Simulation summary

Crystal	Space group	Functional	Remark	Energy of mixing ΔE_mix (reference states: Mg2AgZn3 and Mg2AgHg3, both in space group R-3m) [meV per atom]
Mg2AgZnHg2	C2/m	PET-MAD-S 1.6 (machine-learned potential)	doubtful: the cell and its end members may not have kept one structure	-9.459